First-principles data

Crystal, Space group, System, Functional, Calculated band-gap energy [eV]
MgMo4Ir5(1 1 0) surface, P4/mmm, film thickness 5.9 Å, HSE03, 0.00
ordered TlBr0.8I0.2(1 1 0) surface, I4/mmm, film thickness 6.6 Å, HSE06 hybrid DFT, 3.51
Ni6GeTe2(1 0 0) surface, I4mm, film thickness 3.7 Å, HSEsol, 0.00
Sc2Sb(1 0 1) surface, P4/nmm, film thickness 11.0 Å, HISS+SOC, 0.00
LaPd2Ga, R-3m, -, HISS, 0.00
ordered PtS0.75Se0.75Te0.5, Cm, "ultrathin sheet, 1 monolayer", HISS+SOC, 0.46
ordered Ga0.2Sc0.4Al0.4N, C2/m, -, WC, 1.13
ZrNiSi2, Cmcm, "(001) surface, 9.6 Å film", r2SCAN meta-GGA, 0.00
SrSnSeS, Cm, -, AM05, 0.51
ordered ReS0.5SeTe0.5, P-1, "ultrathin sheet, layer count 2", HSE06+D3, 1.66
Y3Mn4Sn4, Immm, -, HSE06 hybrid DFT, 0.00
Ca4Ag3AuPb8, I-42m, -, r2SCAN+SOC, 0.00